First-principles data

Calculations on a (001) surface slab of indium (approximately 13 Å thick, with Mo on the outermost In sites) with PBE (remark: doubtful) yield a mean density of states in a window of roughly ±0.2 eV centred on E$_F$ of 0.806 states/eV per atom.

Calculations on InGaSeTe (R3m) with PBE+D3(BJ) yield a calculated largest eigenvalue gap in the neighborhood of the Fermi level of 0.381 eV and a calculated energy gap between occupied and unoccupied states of 0.381 eV.

Calculations on the PbTl$_3$(0001) surface (P6$_3$/mmc) (11.2 Å thick layer) with LDA yield a surface energy σ of 0.4 J/m2.

With r2SCAN, we obtain for the point defect B$_{\mathrm{C}}$ in orthorhombic dimolybdenum carbide (25% B substitution) a mean density of states in a window of roughly ±0.4 eV centred on E$_F$ of 0.506 states/eV per atom.

Calculations on Al$_2$Mg$_5$ (C2/m) with PET-MAD-S 1.6 (machine-learned potential) yield an elastic Debye temperature θ$_D$ of 425.2 K.

With PBEsol, we obtain for the point defect Sb$_{\mathrm{Si}}$ in SnZnSi$_2$O$_7$ (C2) (substitution level 1/6) (remark: doubtful) a substitution energy of 6.2 eV.

Calculations on SnSi4GeN8 (Pm) with r2SCAN yield a direction-averaged hole mass m$_h$ (harmonic mean) of 1.202 mₑ and a mixing enthalpy with respect to Pm SnGe$_5$N$_8$ and Pm SnSi$_5$N$_8$ of -16.32 meV/atom.

With PBEsol, we obtain for the Ir$_2$MoZrSi$_2$(100) surface (Pmn2$_1$) (3.8 Å thick layer) a surface energy σ of 2.6 J/m2.

With PET-MAD-S 1.6 (machine-learned potential), we obtain for the point defect Sn$_{\mathrm{Sb}}$ in rhombohedral antimony (substitution level 1/32) a substitution energy of 0.0 eV.

Calculations on In$_2$As$_3$Sc$_3$N$_8$ (Pm) with SevenNet-l3i5 (machine-learned potential) yield a formation energy of -0.4 eV/atom.

Calculations on the point defect Ce$_{\mathrm{In}}$ (site 1 of 3) in In$_3$BiO$_6$ (R3) (substitution level 1/9) with PBEsol yield a substitution energy of -3.7 eV.

With PET-OMAD-S+D3(BJ) (machine-learned potential), we obtain for Sn3SSe5 (Cm) a Voigt–Reuss–Hill shear modulus of 20.99 GPa, a Young's modulus (Voigt–Reuss–Hill average) of 54.58 GPa and a Poisson's ratio from the Hill-averaged bulk and shear moduli of 0.300.

Calculations on Hg2TiSe4 (C2) with LDA yield a calculated energy band gap of 0.4 eV.

Calculations on the wurtzite aluminum nitride(10$\bar{1}$0) surface (P6$_3$mc) (8.1 Å thick layer) with PBEsol+D3(BJ) (remark: doubtful: it includes the strain energy of another functional's geometry) yield a surface energy σ of 2.7 J/m2.

Calculations on ZnCdSn2O6 (R3) with PBE (remark: doubtful: it includes the strain energy of another functional's geometry) yield a mixing enthalpy with respect to R$\bar{3}$ CdSnO$_3$ and R$\bar{3}$ ZnSnO$_3$ of 11.75 meV/atom.

Calculations on the ordered Sc$_{0.6}$In$_{0.4}$N(110) surface (I4/mmm) (9.2 Å thick layer) with PBE yield a valence band maximum below the vacuum level of 4.2 eV.

With PBEsol, we obtain for a two-dimensional (2D) nanosheet of Pt$_3$S$_3$Te$_2$Se (remark: doubtful) a conduction band minimum below the vacuum level of 3.8 eV.

With PBEsol, we obtain for a (110) surface slab of disilicon dinitride oxide (approximately 9 Å thick, with Sb on the outermost N sites) a conduction band minimum below the vacuum level of 4.3 eV.

With PBEsol, we obtain for the InBP$_2$(11$\bar{2}$0) surface (P3m1) (5.4 Å thick layer) a work function φ of 5.0 eV.

Calculations on magnesium chloride (Pna2$_1$) with HSEsol yield a calculated energy band gap of 6.5 eV. In experiments on MgCl2 (R-3m), the band gap is 9.2 eV.

With PBE, we obtain for the point defect Hf$_{\mathrm{Ti}}$ (site 2 of 2) in Ti$_3$LiS$_6$ (P$\bar{3}$m1) (substitution level 1/9) (remark: doubtful) a mean density of states in a window of roughly ±0.4 eV centred on E$_F$ of 0.352 states/eV per atom.

With PBE, we obtain for Cu$_2$Pt (C2/m) a shortest nearest-neighbor distance of 2.592 Å.

With r²SCAN+rVV10, we obtain for ordered Hf$_{0.2}$Ti$_{0.8}$N (R$\bar{3}$m) a mean density of states in a window of roughly ±0.4 eV centred on E$_F$ of 0.382 states/eV per atom.

Calculations on the (010) surface of CsBaI3 (Pnma) (5.2 Å film) with PBE0@PBE yield a valence band maximum below the vacuum level of 7.5 eV.